Within r2SCAN with HSE06's shift, a-Ta0.42Te0.58O2.21 (remark: a learned potential made the glass) is found to have a calculated Tauc gap of 3.89 eV and a refractive index at 633 nm of 2.140.
amorphous silicon magnesium oxynitride (Si0.7Mg0.3O0.523N0.785) was studied in r2SCAN with HSE06's shift (remark: a learned potential made the glass), where its calculated Tauc gap equals 4.99 eV and its refractive index at 633 nm equals 1.845.
amorphous Ti61Si39 oxide was studied in r2SCAN with HSE06's shift (remark: a learned potential made the glass), where its calculated Tauc gap equals 4.36 eV and its refractive index at 633 nm equals 1.959.
amorphous silicon yttrium magnesium oxynitride (Si0.8Y0.14Mg0.06O0.748N0.748) was studied in r2SCAN with HSE06's shift (remark: a learned potential made the glass), where its calculated Tauc gap equals 4.65 eV and its refractive index at 633 nm equals 1.852.